r2SCAN meta-GGA predicts that a Zn atom (with a share of the trapped electrons; neighbours O at 1.97, 1.98 and 2.09 Å; nearest metal In at 2.58 Å; 1.84 Å from the defect) at an O vacancy (charge 0; the missing O was bonded to 2 In and 2 Zn; nearest metals In at 1.7 Å, Zn at 1.8 Å, In at 2.4 Å, Ga at 3.0 Å and Zn at 3.5 Å) in InGaZnO$_4$ in the amorphous phase (remark: such values missed their lab check; a learned potential made the glass; includes a lasting rearrangement of the glass) has a C_Q(⁶⁷Zn) of 13.3 MHz and a η$_Q$ of 0.71.